First-principles data

| Formula | Space group | System | Functional | Remark | Result |
|---|---|---|---|---|---|
| Li2CaBr4 (lithium calcium bromide) | C2/m | substitutional sulfur impurity at the bromine site (SBr) (3-fold site), 1 out of 20 | PBEsol | doubtful: it relaxed to a cell whose proportions differ from the given one's by over 8% | calculated widest gap near the Fermi level 3.625 eV; calculated gap between filled and empty levels 0.705 eV |
| Ba3In2O4S2 | I4/mmm | (101) surface, 4.2 Å film | HSE06 | - | ionization energy 5.48 eV |
| CaSnN2 (calcium tin nitride) | I-42d | substitutional oxygen impurity at the nitrogen site (ON), 1 out of 16 | r2SCAN | - | lattice constant a 5.627 Å; lattice constant c 8.096 Å; mean distance from the doped site to its 2 nearest neighbours 2.131 Å; change in volume per atom 1.528 % |
| Ta-W-Mo compound TaW4Mo3 | Pmmm | neutral molybdenum-on-tantalum antisite (MoTa), 32-atom cell, μi = μi(pure element) | PET-MAD-S 1.6 (machine-learned potential) | - | defect formation energy 0.23 eV |
| AuSnSb | P213 | (001) surface, 13.3 Å film | LDA | - | work function 4.61 eV |
| LaPtAs (lanthanum platinum arsenide) | P-6m2 | - | PET-OMat-S (machine-learned potential) | - | shear modulus (Hill average) 39.88 GPa; Young's modulus (Hill average) 105.5 GPa; elastic constant C11 187.1 GPa; elastic constant C12 107.3 GPa; elastic constant C13 54.95 GPa; elastic constant C33 124.1 GPa |
| ScVCr2O6 | R3 | Zn substituting for Cr (site 1 of 2), 1 in 8 | r2SCAN | - | net spin moment of the cell 14 μB; largest spin moment on one atom 2.539 μB |
| NbRhNi2 | Pmmn | (001) surface, 9.2 Å film | SevenNet-l3i5 (machine-learned potential) | - | surface energy 2.21 J/m2 |
| Sr-Mg-Zn compound Sr3Mg2Zn7 | C2/m | (100) facet, slab thickness = 14.0 Å | r2SCAN | - | work function 3.02 eV |
| Nb-Co-Ni compound NbCo4Ni | F-43m | neutral niobium-on-cobalt antisite (NbCo), calculated in a cell of 24 atoms | PBEsol | - | density of states within about 0.4 eV of the Fermi level 1.335 states/eV per atom; spin polarisation near the Fermi level -44.91 %; net spin moment of the cell 11.93 μB; largest spin moment on one atom 1.056 μB |
| Sc5Co2As (scandium cobalt arsenide) | Fmmm | substitutional phosphorus impurity at the arsenic site (PAs), 1 out of 4 | HSE06 | - | substitution energy -0.02 eV |
| CuGa4AlO8 (copper gallium aluminum oxide) | F-43m | neutral oxygen vacancy (VO) (next to 1 Cu and 3 Ga), 28-atom cell, μi = μi(pure element) | PBEsol | - | defect formation energy 3.65 eV |